Task: estimate the hybrid DFT (HSE06) result for a C vacancy near the interface of SiO2 on the polar faces of 4H-SiC (model 3) (3.8 Å into the 4H-SiC from interface 1, the Si face, (0001), of 4H-SiC against SiO2, at a site bonded to 4 Si) (remark: one site in one model; this method missed its lab check).
Answer: -1/-2 trap level above the valence band edge of 4H-SiC 2.73 eV, ε(-1/-2) relative to the conduction band minimum of 4H-SiC, measured downward 0.40 eV, thermodynamic transition level ε(-1/-2) relative to the valence band maximum of amorphous SiO₂ 5.20 eV and (-1/-2) charge transition level below the CBM of amorphous SiO₂ 2.27 eV